formula & space group & theory & K_0 [GPa] \\
\hline
Cd5HgSe4Te2 & P3m1 & SOGGA & 49 \\